First-principles data

In₃AlAs₄ (P-43m), Pt_Al center, chemically ordered alloy, elemental reservoirs (Δμi = 0 for all species)
functional: rev-vdW-DF2 with HSE06 band edges
remark: a lower state may be missing; not checked against measurements
energy of defect formation with the Fermi level at the gap centre: 2.23 eV
stable charge state q at midgap EF: 1 e